compound  symmetry  case  method  remark  result
Si(100)-(2×1) with two H atoms per dimer, one at each end  -  C atom (in C2H6Al; bonded to 3 H and Al; one of 2 alike) of the adsorbed product of the step Si-H* + AlMe3 → Si-AlMe2* + CH4, coverage 0.85 per nm²  r2SCAN on r2SCAN+rVV10 geometries  the product may have lower forms  ground-state Bader charge of C -0.68 e; C Bader charge (core-hole state, incl. hole charge) -1.37 e; adsorbate Bader electron gain in the core-hole state (overstates charge transfer) 0.23
O + Hf system (two neutral atoms in free space)  -  lowest electronic state found, relative to the separate atoms  scalar-relativistic PBE0  not checked against measurements; lacks spin-orbit coupling, which matters here  energy relative to the separated atoms at R = 1.4 Å -3.816 eV; energy relative to the separated atoms at R = 1.5 Å -6.587 eV
Ru2Si (ruthenium silicide)  Pnma, orthorhombic  -  PBEsol  -  unit cell dimension a 5.2359 angstrom; b 3.9928 angstrom; unit cell dimension c 7.384 angstrom
clean TiN(100)  -  reaction aniline → NHPh* + H* (by N-H scission, with the H going to the surface's N), 1.16 nm² cell  optB88-vdW//r2SCAN+rVV10  r2SCAN+rVV10 missed its lab check on barriers  activation energy E_a referenced to the adsorbed state 0.93 eV; apparent barrier (transition state vs. separated reactants) -0.38 eV
a 6-atom Mg cluster on bare cubic TaN(100), distorted  -  lowest heaped or upright form  PBEsol  the heaped form may be barely stable, or a saddle; a soft, vacancy-free slab, unlike the real crystal  shortest Mg-Mg bond length in the cluster 3.01 angstrom; nearest-neighbour distance to surface N 2.15 angstrom; cluster-projected net spin moment, Hirshfeld scheme 0.0 μB; adhesion energy from a single-point free-cluster reference at the supported geometry (positive if bound) 7.28 eV
reaction Ni(iPr-dad)2(g) + SiH3CH3(g) → NiSi(s) + 11/3 CH3CCH(g) + 2 CH3CN(g) + 2 HCN(g) + 23/3 H2(g)  -  iPr-dad: 1,4-diisopropyl-1,4-diazabutadiene  rev-vdW-DF2  this method missed its lab check, putting depositions too far uphill  reaction energy (electronic) 13.75 eV; reaction free energy ΔG(T = 200 °C, p_i = 1 bar for each gas) 2.16 eV; reaction free energy ΔG(T = 300 °C, p_i = 1 bar for each gas) 0.17 eV; reaction free energy ΔG(T = 400 °C, p_i = 1 bar for each gas) -1.85 eV
FeH(CO)(g) dissociating to FeH(g) and CO(g)  -  -  CCSD(T)//ωB97X-D3(BJ)  not checked against measurements; spin-contaminated  dissociation energy at 0 K 1.53 eV
amorphous InGaZnO4 of low density (5.53 g/cm³)  -  In atom (with a share of the trapped electrons; neighbours O at 2.18, 2.20, 2.22 and 2.25 Å; nearest metal In at 2.80 Å; 2.76 Å from the defect) at interstitial H (charge -1; as a hydroxyl; nearest metals Ga at 2.4 Å, In at 2.6 Å, In at 2.8 Å, Ga at 2.8 Å and In at 2.8 Å)  LAK on r2SCAN geometries  such values missed their lab check, which had only other elements; a learned potential made the glass; the structure isn't a minimum in HSE06; metals trap two of the electrons, and in HSE06 such forms are almost never as stable as charge +1; includes a lasting rearrangement of the glass  ¹¹⁵In C_Q -195 MHz; asymmetry parameter η of the electric field gradient tensor 0.50
amorphous Al2O3 with 7.2 OH per nm²  -  Mo(CO)6 adsorbed on a full inhibitor layer of isopropanol (bound by iPrOH + OH* → C3H7O* + H2O; 3.6 per nm²), less one molecule per cell,, 1.11 nm² cell, gas at 10 Pa  transition-state theory on rev-vdW-DF2//r2SCAN+rVV10  not checked against measurements; one patch of a glass that a learned potential made; the slab has a lower form; with estimated vibrations  log10(equilibrium coverage) of the molecularly adsorbed species at 250 °C, as a fraction of sites and with reactions neglected -8.6
ZnO  P63mc  cleavage on the (10-10) plane, wurtzite structure, cut between atomic planes 1.87 Å apart, with Zn and O outermost on both sides  r2SCAN  not checked against measurements  work of cleavage into two relaxed (1×1) surfaces 2.21 J m-2; ideal work of separation W_sep to create two unrelaxed surfaces 2.92 J m-2; ideal cleavage strength (rigid separation) 23.3 GPa; crack opening at the maximum of the traction–separation curve 0.45 angstrom; unrelaxed cleavage energy per broken bond 1.54 eV
the aqueous cleavage of the Ge-H bond of GeH3-H by OH⁻  -  3 further explicit waters, etchant at 1 mol/L, associative path  ωB97M-V/C-PCM//B3LYP-D4  this method missed its lab check; in ωB97M-V/SMD it lies below a neighboring minimum, so is no barrier from that side  Gibbs energy of activation Δ‡G for TS1 measured from the isolated reactants (formation of the Ge-O bond, 25 °C) 113.8 kJ mol⁻¹
clean copper (111) surface  -  reaction Ru(EtCp)2 → C14H17Ru* + H* (by C-H scission; Ru(EtCp)2 = bis(ethylcyclopentadienyl)ruthenium) at a full inhibitor layer of hexanethiol (bound by HexSH → C6H13S* + ½ H2; 6.1 per nm²), 1.48 nm² cell, gas at 10 Pa  transition-state theory on optB88-vdW//r2SCAN+rVV10  not checked against measurements; a surface atom is drawn up, over an unknown barrier; from a constrained structure, not a true saddle; with estimated vibrations  Arrhenius activation energy of the surface reaction starting from the adsorbed state at 250 °C 5.53 eV; common logarithm of the forward reaction rate coefficient (per second, from the adsorbed state) at 250 °C -39.4; lg of the reactive collision probability at the surface at 250 °C -53.2
2H-WSe2  P63/mmc  Hf on W's site  HSE06  -  lower limit of the stable charge states -2 e
intermetallic Al3Sc  Pm-3m, cubic  H at a vacancy trap on the Sc sublattice, H next to 4 Al and 1 Sc  r2SCAN  -  partial charge on hydrogen from Bader analysis -1.11 e; V_Bader(H) 9.1 Å³
NH2/NH3-terminated AlN(0001), with NH2 on 3/4 and NH3 on 1/4 of the topmost Al atoms  -  reaction N-H* + MoOF4 → N-MoOF3* + HF, 1.00 nm² cell, gas at 10 Pa  transition-state theory on r2SCAN+rVV10  this method missed its lab check on sticking probabilities; an unconfirmed saddle; includes a surface proton's move; other bonds change too; the polar slab has an unscreened field; the saddle may be that of another motion; with estimated vibrations  Arrhenius activation energy of the surface reaction starting from the adsorbed state at 250 °C 0.79 eV; log10 of the prefactor of the reaction from the adsorbed state in s⁻¹ at 250 °C 14.6; common logarithm of the forward reaction rate coefficient (per second, from the adsorbed state) at 250 °C 7.0
N + Rb system (two neutral atoms in free space)  -  lowest electronic state found, head-on collision, by centre-of-mass energy  scalar-relativistic LDA  not checked against measurements  r_min(E = 1000 eV) 0.4072 angstrom; r_min(E = 3000 eV) 0.2597 angstrom